DFT results

MgAgAl (No. 63) by EAM (force field) => wavenumber of the lowest-lying optical phonon at the Brillouin zone centre (negative if imaginary) 45.47 cm^-1